1. tetragonal MoPd<sub>6</sub>Zn (P4/mmm, No. 123), neutral antisite zinc on the molybdenum sublattice (ZnMo), pure-element reservoirs, 32-atom supercell: GAM (remark: doubtful: it includes the strain energy of another functional's geometry) ΔE<sub>f</sub> -1.80 eV
2. LuBiO3 (Pnma): SevenNet-0+D3(BJ) (machine-learned potential) incompressibility 130 GPa
3. tetragonal SrMoO<sub>4</sub>, iridium on the strontium site (IrSr), site fraction 1/4: MS0 (remark: doubtful: it includes the strain energy of another functional's geometry) substitution energy 10.11 eV
4. cubic Ba<sub>2</sub>AlSbO<sub>6</sub> (Fm-3m, No. 225), zinc on the aluminum site (ZnAl), site fraction 1/4: DFT-PBEsol substitution energy 5.33 eV
5. (11-20) trigonal HfWN surface (P3m1, No. 156), thickness t = 6.2 Å: PET-OMat-S (machine-learned potential) γ<sub>surf</sub> 2.13 J/m2
6. rhombohedral SrCaNF (R3m, No. 160): r2SCAN-L (remark: doubtful) hole conductivity effective mass (directional harmonic mean) 3.223 m0
7. tetragonal RhCo<sub>4</sub>Ga<sub>5</sub> (P4/mmm, No. 123): DFT-PBEsol incompressibility 202 GPa
8. Mn2FeNi (P4/mmm), Ru substituting for Fe, 1 in 8: DFT-PBEsol substitution energy 0.14 eV